DFT results

r2SCAN+D3(BJ) run on VSe in Cmcm, Pt substituting for V, 1 in 16 (remark: doubtful) finished: total magnetic moment per cell = 5 Bohr magnetons, maximum site-projected spin moment = 2.564 Bohr magnetons
PBEsol run on Ga6N2P3As in P3m1, trigonal, neutral P vacancy (V_P) (site 1 of 3), 36-atom cell (remark: doubtful) finished: total magnetic moment per cell = 0.242 Bohr magnetons, maximum site-projected spin moment = 0.036 Bohr magnetons
HLE16 run on KMgSbCl6 in P312, trigonal, Ge-for-Sb substitution (Ge_Sb), 16.7% Ge finished: total magnetic moment per cell = 1.012 Bohr magnetons, maximum site-projected spin moment = 0.327 Bohr magnetons
r2SCAN run on Fe2Co in I4/mmm, Mn substituting for Co, 1 in 9 (remark: doubtful) finished: total magnetic moment per cell = 66.43 Bohr magnetons
PBEsol run on InNH5OF4 in P-1, neutral H vacancy (site 2 of 5), 24-atom cell finished: total magnetic moment per cell = 1 Bohr magnetons, maximum site-projected spin moment = 0.682 Bohr magnetons
vdW-DF-C09 run on calcium titanium oxide Ca6TiO8 in Fm-3m, cubic, N-for-O substitution (N_O) (5-fold site), 6.25% N finished: total magnetic moment per cell = 1 Bohr magnetons
r2SCAN run on scandium zinc oxide Sc2ZnO4 in Fd-3m, cubic, In-for-Zn substitution (In_Zn), 1 in 4 (remark: doubtful) finished: total magnetic moment per cell = 0.208 Bohr magnetons, maximum site-projected spin moment = 0.036 Bohr magnetons
PBEsol run on Sc2SSe2 in Immm, orthorhombic, As-for-Se substitution (As_Se), 10% As (remark: doubtful) finished: total magnetic moment per cell = 0.182 Bohr magnetons, maximum site-projected spin moment = 0.061 Bohr magnetons
HSE06 run on ZrVTe4, As substituting for Te (next to 1 V and 2 Zr) in a sheet, 1 in 24 finished: total magnetic moment per cell = 9.075 Bohr magnetons, maximum site-projected spin moment = 1.921 Bohr magnetons
r2SCAN run on elpasolite K2NaCuF6, Hg-for-Cu substitution (Hg_Cu), 1 in 4 finished: total magnetic moment per cell = 7 Bohr magnetons, maximum site-projected spin moment = 1.153 Bohr magnetons
r2SCAN+D3(BJ) run on Ca3MoO6 in R-3, P substituting for O (site 1 of 2), 1 in 24 finished: total magnetic moment per cell = 1 Bohr magnetons, maximum site-projected spin moment = 0.500 Bohr magnetons
LDA run on CsRb2BiF6 in R3, neutral F vacancy (site 2 of 2), 40-atom cell finished: total magnetic moment per cell = 1 Bohr magnetons, maximum site-projected spin moment = 0.808 Bohr magnetons
r2SCAN+D3(BJ)-ATM run on InAl2BN4 in P-42m, tetragonal, Ti-for-In substitution (Ti_In), 1 in 8 finished: total magnetic moment per cell = 0.926 Bohr magnetons, maximum site-projected spin moment = 0.047 Bohr magnetons
PBEsol+U run on magnesium cadmium zinc oxide MgCdZn2O4 in P-42m, tetragonal, neutral Cd vacancy (V_Cd), 32-atom cell finished: total magnetic moment per cell = 2 Bohr magnetons, maximum site-projected spin moment = 0.295 Bohr magnetons
r2SCAN run on Li2MnTeO6 in C2, neutral O vacancy (site 3 of 3), 30-atom cell finished: total magnetic moment per cell = 9 Bohr magnetons, maximum site-projected spin moment = 2.614 Bohr magnetons
r2SCAN run on spinel GeCu2O4 in I41/amd, Co substituting for Cu, 1 in 8 (remark: not the ground state) finished: total magnetic moment per cell = 10 Bohr magnetons, maximum site-projected spin moment = 2.611 Bohr magnetons
LAK run on copper aluminum bromide CuAlBr4 in P-42c, tetragonal, Sn-for-Al substitution (Sn_Al), 1 in 4 (remark: doubtful) finished: total magnetic moment per cell = 1 Bohr magnetons
MS1 run on Cs2RuCl2Br4 in I4/mmm, tetragonal, neutral Cl-on-Br antisite defect (Cl_Br), 36-atom cell finished: total magnetic moment per cell = 7.999 Bohr magnetons, maximum site-projected spin moment = 1.567 Bohr magnetons
r2SCAN run on Mg5Zn3O8 in P2/m, Ag substituting for Mg (site 3 of 3), 1 in 10 finished: total magnetic moment per cell = 1 Bohr magnetons, maximum site-projected spin moment = 0.428 Bohr magnetons
rVV10 run on Al2B5N7 in Cm, Cd substituting for Al, 1 in 6 finished: total magnetic moment per cell = 1 Bohr magnetons, maximum site-projected spin moment = 0.197 Bohr magnetons
TM run on double perovskite Sr2AlTaO6, vanadium-for-Al substitution, 1 in 4 finished: total magnetic moment per cell = 1.999 Bohr magnetons, maximum site-projected spin moment = 1.602 Bohr magnetons
r2SCAN run on Pt-Pd-Au compound Pt9Pd2Au in P4/mmm, tetragonal, Ni-for-Pt substitution (Ni_Pt) (site 3 of 4), 1 in 36 (remark: doubtful) finished: total magnetic moment per cell = 7.736 Bohr magnetons
HLE17 run on Sc2VO5 in I-4, Al substituting for V (4-fold site), 1 in 5 finished: total magnetic moment per cell = 2.995 Bohr magnetons, maximum site-projected spin moment = 0.877 Bohr magnetons
vdW-DF2 run on Fe-Co-Al compound FeCoAl2 in Pmma, orthorhombic, Sn-for-Al substitution (Sn_Al) (next to 2 Co and 6 Fe), 1 in 16 (remark: doubtful: the result may owe much to the strain of another method's geometry) finished: total magnetic moment per cell = 2.451 Bohr magnetons, maximum site-projected spin moment = 1.123 Bohr magnetons
r2SCAN+D3(BJ) run on 2H-MoSe2, Sn-for-Mo substitution (Sn_Mo), 1 in 8 finished: total magnetic moment per cell = 1.988 Bohr magnetons, maximum site-projected spin moment = 0.501 Bohr magnetons
LDA run on francium iridium fluoride Fr3IrF6 in Fm-3m, cubic, neutral Fr vacancy (V_Fr) (12-fold site), 40-atom cell finished: total magnetic moment per cell = 1 Bohr magnetons, maximum site-projected spin moment = 0.192 Bohr magnetons
r2SCAN run on gadolinium tantalum oxide GdTaO4 in P2/c, monoclinic, Ge-for-Ta substitution (Ge_Ta), 1 in 4 finished: total magnetic moment per cell = 27 Bohr magnetons, maximum site-projected spin moment = 6.932 Bohr magnetons
PBEsol run on lanthanum scandium bismuth oxide LaScBi2O6 in R3, rhombohedral, P-for-O substitution (P_O) (site 2 of 2), 1 in 24 finished: total magnetic moment per cell = 1 Bohr magnetons, maximum site-projected spin moment = 0.298 Bohr magnetons
r2SCAN+SOC run on c-Zr3N4 in I-43d, Fe substituting for Zr, 1 in 12 (remark: doubtful: the moment doesn't fit the electron count, so bands are partly filled on this k-mesh) finished: total magnetic moment per cell = 4.136 Bohr magnetons, maximum site-projected spin moment = 3.356 Bohr magnetons, maximum absolute site-resolved orbital moment m_orb = 0.013 Bohr magnetons
PBEsol run on sodium gold oxide Na3AuO2 in P4_2/mnm, tetragonal, Cd-for-Au substitution (Cd_Au), 1 in 8 finished: total magnetic moment per cell = 1 Bohr magnetons, maximum site-projected spin moment = 0.127 Bohr magnetons
r2SCAN run on In2PbMnCl6 in R-3, neutral In vacancy, 30-atom cell finished: total magnetic moment per cell = 14 Bohr magnetons, maximum site-projected spin moment = 4.434 Bohr magnetons
r2SCAN run on CsLi2YBr6 in P1, neutral Br vacancy (site 4 of 6), 30-atom cell finished: total magnetic moment per cell = 1 Bohr magnetons, maximum site-projected spin moment = 0.294 Bohr magnetons